Crystal & Symmetry & Case & Method & Remark & Surface energy per unit area [J/m²] & measured \\
\hline
ordered Hf0.5Ti0.5S2 & Cmmm & (0 1 0) slab, 4.2 Å thick & r2SCAN meta-GGA & - & 0.77 & - \\
ordered W0.6Mo0.4 & Fmmm & (0 1 0) slab, 6.7 Å thick & optB88-vdW & doubtful: it includes the strain energy of another functional's geometry & 3.30 & - \\
cubic aluminium nitride & F-43m & (1 1 0) slab, 7.7 Å thick & MEAM (force field) & - & 1.80 & - \\
Nb2W5 & C2/m & (0 0 1) slab, 15.7 Å thick & PET-OMat-S (machine-learned potential) & - & 3.24 & - \\
MoSi2-type TaNi2 & - & (1 1 0) slab, 9.0 Å thick & GGA-PBE & - & 2.11 & - \\
bcc elemental iron & - & (1 1 0) slab, 10.0 Å thick & MACE-MPA-0 (machine-learned potential) & - & 2.34 & Fe (Im-3m): mean surface energy = 1.95 J/m² \\
zinc-blende GaAs & F-43m & (110) surface, 14.2 Å film & bond-order (force field) & - & 1.09 & surface energy = 0.86 J/m² (zinc-blende, (110) face) \\
IrPtGe2 & Pmn21 & (100) surface, 7.4 Å film & r2SCAN meta-GGA & - & 1.64 & - \\
ordered Zr0.5Ti0.5O2 & C2/m & (1 0 0) slab, 18.2 Å thick & rigid-ion Morse (force field) & - & 1.28 & - \\
SnSiO4 & Cmmm & (010) surface, 6.5 Å film & MACE-MPA-0+D3(BJ) (machine-learned potential) & - & 1.31 & - \\
Co3Pd & Imm2 & (100) surface, 3.9 Å film & SevenNet-0 (machine-learned potential) & - & 2.20 & - \\
ordered Ta0.5Nb0.5N & P-6m2 & (11-20) slab, 8.9 Å thick & GGA-PBE & - & 2.50 & - \\